Simulation summary

We ran r²SCAN on the titanium vanadium antimonide Ti6VSb (space group Amm2, orthorhombic) and found that its calculated energy band gap is 0.00 eV.
We ran r²SCAN on BaPdAg2In4 (space group R-3m) and found that its second-order elastic constant C11 is 104 GPa, its second-order elastic constant C12 is 50.5 GPa, its second-order elastic constant C13 is 33.1 GPa, its second-order elastic constant C33 is 71.1 GPa, its second-order elastic constant C44 is 22.3 GPa and its second-order elastic constant C14 is -15.0 GPa.
We ran r²SCAN on Y3Ru (space group Cmcm) and found that its shortest Y–Ru bond length is 2.77 Å.
We ran r²SCAN on intermetallic Pt2Ga (space group Pmma, orthorhombic) and found that its density of electronic states at εF is 0.15 per eV per atom.
We ran r²SCAN on Yb2S3 (space group Pnma) and found that its magnetization M is 0.00 μB/atom.
When intermetallic Mg4Rh (space group I4/m, tetragonal) is calculated with r²SCAN, the main component Vzz of the EFG tensor at Mg is 1.24 ×10²¹ V/m², the ηQ(Mg) is 0.29, the Mg NQCC (absolute value) is 5.98 MHz, the maximum magnesium nuclear quadrupole resonance (NQR) frequency is 1.76 MHz, the main component Vzz of the EFG tensor at Rh is -1.53 ×10²¹ V/m² and the ηQ(Rh) is 0.00.
When CaAgBi (space group P63mc) is calculated with r2SCAN+rVV10, the bulk modulus B is 52 GPa.
We ran r²SCAN on intermetallic YHf (space group P-6m2, hexagonal) and found that its formation enthalpy is 0.20 eV atom⁻¹.